DFT results

Ag2AuGa8 (C2/m)
functional: r2SCAN
mean Bader basin volume (Ag): 20.0 Å³
mean Bader basin volume (Au): 23.6 Å³
mean Bader basin volume (Ga): 17.6 Å³

PaRbI₂Br₈ (P-1, triclinic)
functional: r2SCAN+rVV10
mean Bader basin volume (Rb): 29.3 Å³
mean Bader basin volume (Pa): 18.9 Å³
mean Bader basin volume (I): 44.1 Å³
mean Bader basin volume (Br): 38.3 Å³

InAgSc (P-62m, hexagonal)
functional: r2SCAN
mean Bader basin volume (Sc): 12.6 Å³
mean Bader basin volume (Ag): 24.7 Å³
mean Bader basin volume (In): 24.5 Å³

Hg₆Cs₂S₇ (P4₂nm, tetragonal)
functional: r2SCAN+rVV10
mean Bader basin volume (Cs): 35.3 Å³
mean Bader basin volume (Hg): 25.2 Å³
mean Bader basin volume (S): 26.8 Å³

C₉H₁₉Br₂N₃O₅Pt (P-1, triclinic)
functional: r2SCAN+rVV10
mean Bader basin volume (N): 13.0 Å³
mean Bader basin volume (H): 5.2 Å³
mean Bader basin volume (Pt): 14.0 Å³
mean Bader basin volume (C): 7.7 Å³
mean Bader basin volume (O): 16.2 Å³
mean Bader basin volume (Br): 35.1 Å³

Co₃Ce₂Ge₅ (Ibam, orthorhombic)
functional: r2SCAN
mean Bader basin volume (Ce): 19.3 Å³
mean Bader basin volume (Co): 13.9 Å³
mean Bader basin volume (Ge): 17.4 Å³

scheelite-type yttrium orthovanadate
functional: r2SCAN
mean Bader basin volume (Y): 12.0 Å³
mean Bader basin volume (V): 6.9 Å³
mean Bader basin volume (O): 13.0 Å³

Rh₂SrBaGe₂ (P4mm, tetragonal)
functional: r2SCAN+rVV10
mean Bader basin volume (Ba): 35.4 Å³
mean Bader basin volume (Sr): 29.2 Å³
mean Bader basin volume (Rh): 19.3 Å³
mean Bader basin volume (Ge): 28.0 Å³

Ca₃SiO₄Cl₂ (P2₁/c, monoclinic)
functional: r2SCAN
mean Bader basin volume (Ca): 12.8 Å³
mean Bader basin volume (Si): 2.8 Å³
mean Bader basin volume (O): 15.9 Å³
mean Bader basin volume (Cl): 29.8 Å³

Al₂In₃Hf₃ (P-62m, hexagonal)
functional: r2SCAN
mean Bader basin volume (Hf): 17.7 Å³
mean Bader basin volume (In): 24.3 Å³
mean Bader basin volume (Al): 18.8 Å³

TbCr4Al8 (I4/mmm)
functional: r2SCAN
mean Bader basin volume (Tb): 17.7 Å³
mean Bader basin volume (Cr): 16.7 Å³
mean Bader basin volume (Al): 15.8 Å³

Ba3SrCa5 (P63/mcm)
functional: r2SCAN
mean Bader basin volume (Ba): 46.3 Å³
mean Bader basin volume (Sr): 36.6 Å³
mean Bader basin volume (Ca): 57.3 Å³